Calculated properties

transition-state theory on HSE06-D3(BJ)//r²SCAN+rVV10 with a CCSD(T) cluster correction gives the etch step (*Ge)(*Si)SiF2 + HF(g) → (*Ge)SiF3 + *SiH (HF breaking the Si-Si back bond; once the site has reacted with 1 HF) on hydrogen-passivated Si0.5Ge0.5(100)-2×1 surface with a single H bonded to every dimer atom (at the Si that starts bonded to F at 1.60, F at 1.61, Si at 2.35 and Ge at 2.39 Å, whose 2.35 Å bond breaks, 1.22 nm² cell) (remark: r2SCAN+rVV10 missed its lab check on barriers; one random arrangement of the alloy) a common logarithm of the rate in s⁻¹ per empty site for crossing the barrier from the gas at 1 Torr and 25 °C of -23.4, a common logarithm of the rate in s⁻¹ per empty site for crossing the barrier from the gas at 1 Torr and 250 °C of -12.1, a common logarithm of the rate in s⁻¹ per empty site for crossing the barrier from the gas at 1 Torr and 600 °C of -6.0, a log10 of the rate constant in s⁻¹ for reaction from the adsorbed state at 25 °C of -17.2 and a log10 of the rate constant in s⁻¹ for reaction from the adsorbed state at 250 °C of -4.6.
transition-state theory on HSE06-D3(BJ)//r²SCAN+rVV10 gives the reaction SiH3CH3(g) → SiH2CH3* + H* (dissociative adsorption) at the two atoms of one dimer (bare Si and bare Si) on bare Si0.25Ge0.75(001)-2×1 surface, epitaxially strained to silicon (−3.0%) (2.36 nm² cell) (remark: r2SCAN+rVV10 missed its lab check on barriers; one random arrangement of the alloy) a lg(r/s⁻¹) per free surface site, gas → TS, 1 Torr, 300 °C of 3.7, a lg(r/s⁻¹) per free surface site, gas → TS, 1 Torr, 400 °C of 3.4, a lg(r/s⁻¹) per free surface site, gas → TS, 1 Torr, 500 °C of 3.2, a log10 of the rate constant in s⁻¹ from the adsorbed state at 300 °C of 9.2, a log10 of the rate constant in s⁻¹ from the adsorbed state at 400 °C of 9.6 and a log10 of the rate constant in s⁻¹ from the adsorbed state at 500 °C of 9.9.
transition-state theory on HSE06-D3(BJ)//r²SCAN+rVV10 gives the etch step (*Si)3Si• + CH3Cl(g) → (*Si)3SiCl + CH3(g) (the dangling bond taking Cl from CH3Cl) on H-Si(111) surface with each top Si atom singly terminated (1.15 nm² cell) (remark: this method missed its lab check on barriers; semilocal DFT tends to lower or remove radicals' barriers) a common logarithm of the rate in s⁻¹ per empty site for crossing the barrier from the gas at 1 Torr and 25 °C of 0.1, a common logarithm of the rate in s⁻¹ per empty site for crossing the barrier from the gas at 1 Torr and 250 °C of 1.6, a common logarithm of the rate in s⁻¹ per empty site for crossing the barrier from the gas at 1 Torr and 600 °C of 2.7, a log10 of the rate constant in s⁻¹ for reaction from the adsorbed state at 25 °C of 5.6, a log10 of the rate constant in s⁻¹ for reaction from the adsorbed state at 250 °C of 8.5 and a log10 of the rate constant in s⁻¹ for reaction from the adsorbed state at 600 °C of 10.1.
transition-state theory on ωB97M-V//r²SCAN+rVV10 with a CCSD(T) cluster correction predicts that the ligand transfer F* + SiCl3(CH3) → Cl* + SiFCl2(CH3), which hands Cl to a top Si atom (originally bonded to 3 O and 1 F) on α-cristobalite SiO2(101) with 4.9 × 10¹⁴ F atoms per cm² (1.63 nm² cell) (remark: r2SCAN+rVV10 missed its lab check on barriers) has a log10 of the pseudo-first-order rate constant in s⁻¹ per free site, from the gas at 1 Torr and 150 °C of -22.4, a log10 of the pseudo-first-order rate constant in s⁻¹ per free site, from the gas at 1 Torr and 250 °C of -18.0, a log10 of the pseudo-first-order rate constant in s⁻¹ per free site, from the gas at 1 Torr and 350 °C of -15.0, a log10 of the rate constant (s⁻¹) from the adsorbed state at 150 °C of -15.1, a log10 of the rate constant (s⁻¹) from the adsorbed state at 250 °C of -10.0 and a log10 of the rate constant (s⁻¹) from the adsorbed state at 350 °C of -6.5.